rev-vdW-DF2 gives C2H2 adsorbed on Rh(111) precovered with 4.0 I per nm² (1.01 nm² cell) a net Bader charge on the adsorbate of -0.29 e, a work function change on adsorption of 0.01 eV and a highest harmonic wavenumber of the adsorbate of 3017 cm-1.

rev-vdW-DF2 predicts that BBB adsorbed on the Ru(10-15) surface has a net Bader charge on the adsorbate of -0.50 e, a work function change on adsorption (one adsorbate per 1.35 nm²) of 0.13 eV and a highest harmonic wavenumber of the adsorbate of 857 cm-1.

r2SCAN+rVV10 predicts that MoO2Cl2 adsorbed on bare MgO(100) (coverage 0.71 per nm², intact) (remark: a bond of the surface opens) has a net Bader charge on the adsorbate of -0.46 e and a vacuum level shift on adsorption of 1.13 eV.

rev-vdW-DF2 predicts that ScBr on Al/Sc-terminated Al3Sc(111) has a net Bader charge on the adsorbate of 0.47 e, a work function change on adsorption (one adsorbate per 1.16 nm²) of -0.40 eV and a highest harmonic wavenumber of the adsorbate of 252 cm-1.

rev-vdW-DF2 gives SiH adsorbed on Si-terminated tetragonal MoSi2(112) (remark: the surface itself rearranges) a net Bader charge on the adsorbate of -0.03 e, a work function change on adsorption (one adsorbate per 1.24 nm²) of -0.05 eV and a highest harmonic wavenumber of the adsorbate of 2104 cm-1.

r2SCAN+rVV10 predicts that TiF4 adsorbed on α-quartz SiO2(0001) with 9.7 × 10¹⁴ geminal silanols per cm² (intact molecule, surface coverage 0.70 nm^-2) has a net Bader charge on the adsorbate of -0.12 e and a vacuum level shift on adsorption of 0.59 eV.

rev-vdW-DF2 predicts that Al(CH3)Cl on Al/Co-terminated CoAl(110) has a net Bader charge on the adsorbate of 0.52 e, a work function change on adsorption (one adsorbate per 0.91 nm²) of -0.17 eV and a highest harmonic wavenumber of the adsorbate of 3021 cm-1.

rev-vdW-DF2 predicts that TiCpCl3 adsorbed on Si-terminated C54-TiSi2(111) precovered with 8.8 Cl per nm² (1.36 nm² cell) (remark: the surface itself rearranges; the layer rearranges into a lower form than its reference; the search may have missed a lower arrangement of the layer; may include a further rebuilding of the surface) has a net Bader charge on the adsorbate of 0.01 e, a work function change on adsorption of -0.33 eV and a highest harmonic wavenumber of the adsorbate of 3165 cm-1.

r2SCAN+rVV10 predicts that NF3 on an initially clean (010) face of NiSi, orthorhombic Pnma cell, shortest axis b (intact molecule, surface coverage 0.89 nm^-2) (remark: the thin slab distorts; the surface is metastable, as it has a lower form; at best metastable, as a reacted form is lower in r2SCAN+rVV10) has a net Bader charge on the adsorbate of -0.10 e and a work function change on adsorption of -0.21 eV.

r2SCAN+rVV10 gives H2O on fluorinated monoclinic HfO2(001) with F_br at 7.6 nm⁻² (intact molecule, surface coverage 0.95 nm^-2) (remark: one of several forms of this termination; the surface is metastable, as it has a lower form) a net Bader charge on the adsorbate of 0.05 e and a vacuum level shift on adsorption of -0.46 eV.

r2SCAN+rVV10 predicts that SiH3 adsorbed on hydroxylated anatase TiO2(001) with 4.7 × 10¹⁴ terminal OH per cm² (intact molecule, surface coverage 0.78 nm^-2) (remark: a self-trapped state could be lower; the gap nearly closes, so it's sensitive to the cell and method; the real surface's reconstruction is left out; a bond of the surface opens) has a net Bader charge on the adsorbate of 0.85 e, a vacuum level shift on adsorption of -0.64 eV and a magnitude of the adsorbate's Hirshfeld spin moment of 0.00 μB.

rev-vdW-DF2 predicts that SiCl on the Si-terminated (10-12) surface of NbSi2 has a net Bader charge on the adsorbate of -0.30 e, a work function change on adsorption (one adsorbate per 1.53 nm²) of 0.09 eV and a highest harmonic wavenumber of the adsorbate of 517 cm-1.

rev-vdW-DF2 gives MoCp(CO)2(NO) adsorbed on Mo(110) precovered with 1.7 (Cp) per nm² (A = 1.75 nm²) (remark: an adsorbed state may be short-lived; it may split as it lands) a net Bader charge on the adsorbate of -3.04 e, a work function change on adsorption of -0.09 eV and a highest harmonic wavenumber of the adsorbate of 3156 cm-1.

rev-vdW-DF2 predicts that CHCCH on the Al-terminated (100) surface of RuAl has a net Bader charge on the adsorbate of -1.64 e, a work function change on adsorption (one adsorbate per 1.07 nm²) of 0.31 eV and a highest harmonic wavenumber of the adsorbate of 3044 cm-1.

rev-vdW-DF2 predicts that BN on the Si-terminated (10-12) surface of TaSi2 has a net Bader charge on the adsorbate of -1.85 e, a work function change on adsorption (one adsorbate per 1.53 nm²) of -0.08 eV and a highest harmonic wavenumber of the adsorbate of 1120 cm-1.

r2SCAN+rVV10 predicts that OH on clean hexagonal La2O3(0001) (intact molecule, surface coverage 0.83 nm^-2) has a net Bader charge on the adsorbate of -0.75 e, a vacuum level shift on adsorption of 0.02 eV and a magnitude of the adsorbate's Hirshfeld spin moment of 0.01 μB.